Simulation summary

When CaLa2Bi9 intermetallic (#123) is calculated with r2SCAN+rVV10, the formation energy is -0.57 eV/atom.

We ran r²SCAN on HoPdSn intermetallic (#62) and found that its formation energy is -0.98 eV/atom.

We ran r²SCAN on CaMgIn (Pnma) and found that its formation energy is -0.41 eV/atom.

When Sr2Fe2Ge2N (C2/m) is calculated with r²SCAN, the formation energy is -0.54 eV/atom.

When La2Rh3PdSn4 (P-4m2) is calculated with r²SCAN, the formation energy is -0.81 eV/atom.

When Sc6Mg23 intermetallic (#225) is calculated with r²SCAN, the formation energy is 0.04 eV/atom.

When yttrium iron germanide (Y3FeGe3) (#12) is calculated with r²SCAN, the formation energy is -0.80 eV/atom.

We ran r²SCAN on magnesium ruthenium silicide (MgRuSi) (#69) and found that its formation energy is -0.47 eV/atom.

When scandium nickel germanide (Sc2Ni2Ge3) (#63) is calculated with r²SCAN, the formation energy is -0.71 eV/atom.

When lithium silver plutonium oxide (LiAg2PuO4) (#10) is calculated with r2SCAN+U, the formation energy is -1.83 eV/atom.

When rubidium yttrium osmium oxide (Rb2YOs3O12) (#166) is calculated with r²SCAN, the formation energy is -1.64 eV/atom.

We ran r²SCAN on calcium gallium germanide (Ca2GaGe2) (#127) and found that its formation energy is -0.57 eV/atom.